r-BN in R3m, #160, uniaxial [11-20] strain of +2%, laterally clamped by r2SCAN+rVV10 → strain-induced change in total energy 9.659 meV atom⁻¹, σ (uniaxial, tension positive) 17.76 GPa